{"compound": "gas-phase ligand exchange Pt(CH3)2(cod) + SiH3N(CH3)2 → Pt(N(CH3)2)(CH3)(cod) + SiH3CH3", "system": "cod: 1,5-cyclooctadiene", "method": "ωB97X-D3(BJ)", "length of the first reactant's platinum–carbon bond undergoing reaction [Å]": 2.06, "MBO of the reacting Pt–C bond in reactant 1": 0.93, "Hirshfeld charge of Pt in the first reactant [e]": 0.36, "r(Si-N) for the reacting bond of reactant 2 [Å]": 1.72, "BO_Mayer(Si–N) of the reacting bond in reactant 2": 1.11, "Hirshfeld partial charge on the Si atom of the second reactant [e]": 0.34}
{"compound": "transition state of the gas-phase silylation Pt(MeCp)(CH3)3 + SiHCl3 → Pt(SiCl3)(MeCp)(CH3)2 + CH4", "system": "via the spin-singlet route", "method": "ωB97X-D3(BJ)", "length of the Pt-C bond being cleaved [Å]": 2.16, "order of the breaking platinum-carbon bond from Mayer analysis": 0.75, "length of the H-Si bond being cleaved [Å]": 2.26, "order of the breaking hydrogen-silicon bond from Mayer analysis": 0.10, "distance between the Pt and Si atoms of the bond being made [Å]": 2.26, "MBO of the forming Pt–Si bond": 0.86}
{"compound": "the gas-phase protolysis Pt(MeCp)(CH3)3 + CH3SH → Pt(CH3S)(MeCp)(CH3)2 + CH4", "method": "ωB97X-D3(BJ)", "length of the first reactant's platinum–carbon bond undergoing reaction [Å]": 2.05, "MBO of the reacting Pt–C bond in reactant 1": 0.95, "Hirshfeld charge of Pt in the first reactant [e]": 0.49, "r(H-S) for the reacting bond of reactant 2 [Å]": 1.34, "BO_Mayer(H–S) of the reacting bond in reactant 2": 0.98}
{"compound": "gas-phase TS for protolytic formation of Pt(CH2CHCH2)I from Pt(CH2CHCH2)2 and HI with release of CH3CHCH2", "system": "S = 0 pathway, step 1 of 2", "method": "ωB97X-D3(BJ)", "length of the Pt–C bond that is cleaved in the reaction [Å]": 2.15, "Pt-C MBO (bond broken on reaction)": 1.63, "length of the H–I bond that is cleaved in the reaction [Å]": 1.97, "H-I MBO (bond broken on reaction)": 0.45, "Pt-I bond distance (bond that forms during the reaction) [Å]": 2.79, "Mayer bond order for the platinum–iodine bond established in the course of the reaction": 0.47}
{"compound": "transition state of the gas-phase protolysis Pt(CH3)2CpCl + HCl → Pt(CH3)CpCl2 + CH4", "system": "S = 0 pathway, step 2 of 2", "method": "ωB97X-D3(BJ)", "length of the Pt–C bond that is cleaved in the reaction [Å]": 2.79, "Pt-C MBO (bond broken on reaction)": 0.24, "length of the H–Cl bond that is cleaved in the reaction [Å]": 2.47, "H-Cl MBO (bond broken on reaction)": 0.06, "Pt-Cl bond distance (bond that forms during the reaction) [Å]": 3.26, "Mayer bond order for the platinum–chlorine bond established in the course of the reaction": 0.29}
{"compound": "intermediate in the gas-phase ligand metathesis Pt(CH2CHCH2)2 + SiCl(CH3)3 → Pt(CH2CHCH2)Cl + Si(CH2CHCH2)(CH3)3", "system": "singlet state, reacting bonds present: old Pt–C and new Pt–Cl only", "method": "ωB97X-D3(BJ)", "length of the Pt–C bond that is cleaved in the reaction [Å]": 2.07, "Pt-C MBO (bond broken on reaction)": 1.00, "length of the Si–Cl bond that is cleaved in the reaction [Å]": 3.24, "Si-Cl MBO (bond broken on reaction)": 0.07, "Pt-Cl bond distance (bond that forms during the reaction) [Å]": 2.35, "Mayer bond order for the platinum–chlorine bond established in the course of the reaction": 0.73}